When Ca4CrTiV2O12 [P-1] is calculated with r2SCAN+U, the K_0 is 190 GPa. We ran DFT-r2SCAN on KAuAl2Te4 [I41/acd] and found that its volume is 34.4 Å^3/atom. We ran phonons at Γ and the response to a field (r2SCAN+rVV10) on LiZr2Rh2CuSn2 [R3m] (temperature: 600, bands: hse06, carriers: holes, doping: 19) and found that its AMSET input static dielectric constant ε_0 is 37.7 and its ħω_po is 21 meV. We ran r2SCAN+rVV10 on ceric molybdate (CeMo2O8) [P-3m1] and found that its K_0 is 40 GPa. We ran DFT-r2SCAN on the (10-12) surface of hexagonal Mn5Si3 [P63/mcm] and found that its surface energy is 1.73 J/m². When calcite-type chromium orthoborate (temperature: 300, grain: 20) is calculated with DFT-r2SCAN (remark: without scattering by spins), the largest eigenvalue of κ_lat (r2SCAN, phonon BTE, T = 300 K) is 50.76 W/(m K), the isotopically pure average lattice thermal conductivity at 300 K (r2SCAN, BTE) is 50.12 W/(m K), the r2SCAN phonon thermal conductivity in the a direction at 300 K from Boltzmann transport theory is 50.76 W/(m K), the component of the lattice thermal conductivity tensor along b at 300 K (DFT-r2SCAN, BTE) is 50.76 W/(m K) and the κ_L along c at 300 K (r2SCAN-BTE) is 45.52 W/(m K). We ran HSE06, on the structure from r2SCAN+U, of the electrons alone, at long wavelengths on LiCr(TeO3)2 [P3] and found that its refraction index is 1.975 and its linear birefringence is 0.239. We ran DFT-r2SCAN on YGa2N3 [Cmc2_1] and found that its magnetic moment per atom is 0.00 μB per atom. We ran r2SCAN+U on V2Mo2O11 [C2/m] and found that its volume is 13.9 Å^3/atom. We ran DFT-r2SCAN on Mg4AuGaSi [P4/mmm] and found that its bandwidth of hyperbolic dispersion is 0.00 eV, its CIELAB chroma is 3, its CIELAB L* is 81, its a* (+ red, − green) is -3, its b* is 0.0 and its minimum plasma energy over polarizations is 3.54 eV. We ran perturbation theory (r2SCAN) on Ge4SbTe4 [P3m1] (temperature: 300, bands: hse06, carriers: electrons, doping: 19) and found that its AMSET input high-frequency relative permittivity is 41.2. When antifluorite dimagnesium stannide [Fm-3m] (temperature: 300) is calculated with r2SCAN+rVV10, the κ_L along c at 300 K (r2SCAN-BTE) is 8.63 W/(m K). In the lab, Mg2Sn (Fm-3m) shows a thermal conductivity of 9.2 W/(m K) (antifluorite, 300 K). When TlInSeS [R3m] is calculated with HSE06+D3, the formation energy is -0.62 eV/atom. We ran rev-vdW-DF2 on PoTe5 [Cmcm] and found that its volume is 33.0 Å^3/atom. When MgCdSi2As4 [I-4] is calculated with DFT-HSE06, the calculated minimum vertical gap between the valence and conduction bands is 1.90 eV. When Sc2GeTe [R-3m] is calculated with r2SCAN+rVV10, the K_0 is 74 GPa. We ran DFT-r2SCAN on Li3NiIr5Zn [P1] (remark: the magnetic order is undecided) and found that its maximum local moment m_max is 0.54 μB, its magnetic polarization J is 0.06 T, its unsigned degree of spin polarisation at E_F is 8 % and its E(lowest non-FM order) − E(FM) is 2 meV per magnetic atom. We ran r2SCAN+rVV10 on Mg2Pd3O8 [C2/m] and found that its magnetic moment per atom is 0.00 μB per atom. When the (101) surface of Ba2WO5 [P4mm] is calculated with DFT-r2SCAN (remark: perhaps lowered by a distortion), the surface energy is 0.52 J/m². We ran r2SCAN+rVV10 on SrZnSiS4 [P3_1] and found that its K_0 is 42 GPa. When chalcopyrite zinc germanium diarsenide is calculated with DD-RSH-CAM with spin-orbit coupling, the calculated DD-RSH-CAM minimum direct gap minus fundamental gap is 0.00 eV. When Zn2Be7S8 [P-4m2] is calculated with DFT-r2SCAN, the volume is 15.8 Å^3/atom. We ran DFT-r2SCAN on Ca2HgAsP [Cmc21] and found that its magnetic moment per atom is 0.00 μB per atom. We ran DFT-r2SCAN on LiSbO2 [C2/c] and found that its volume is 16.0 Å^3/atom. We ran DFT-PBEsol on Li3Mn4CoNi4Si4 [P-43m] and found that its ρ_el-ph (T = 300 K, lowest-resistivity direction) is 20.61 μΩ-cm, its average current spin polarisation with electron–phonon scattering alone is 93 %, its magnitude of the average transport spin polarization (electron–phonon scattering only) is 93 % and its maximum spin polarization of the phonon-limited current over all directions is 93 %. When sulvanite Cu3VS4 is calculated with r2SCANh, the magnetic moment per atom is 0.00 μB per atom. We ran PBE0 on AcZrNbO6 [Pna21] and found that its magnetic moment per atom is 0.00 μB per atom. We ran r2SCAN+rVV10 on Be4SeS3 [P-43m] and found that its K_0 is 94 GPa. We ran a thermal average over PBEsol's bands (fitted to HSE06's, with spin-orbit coupling) on RuBr2 [P-3m1] (carriers: holes) and found that its hole transport effective mass m*_σ from HSE06 bands is 1.507 m₀. We ran DFT-PBEsol on Rh4Pd6CdSi5 [Pm] and found that its ρ_el-ph (T = 300 K, lowest-resistivity direction) is 29.24 μΩ-cm, its resistivity anisotropy ρ_max/ρ_min is 2.16, its phonon-limited electrical resistivity at 77 K from the Ziman formula is 6.34 μΩ-cm, its phonon-limited temperature coefficient of resistivity α (300 K) is 0.361 % per K, its electron momentum relaxation time at 300 K (Drude model) is 18.7 fs and its PBEsol plasma energy is 2.69 eV. When the (101) facet of Cs2TiSnW2O8(AsO4)2 [Pm] is calculated with DFT-r2SCAN, the surface energy is 0.42 J/m². We ran DFT-r2SCAN on dipotassium hexafluoronickelate (K2NiF6) [R-3m] and found that its mass per unit volume is 3.34 g/cm3, its energy above the lowest-energy combination of other phases is 9 meV per atom and its cohesive energy is 3.75 eV/atom.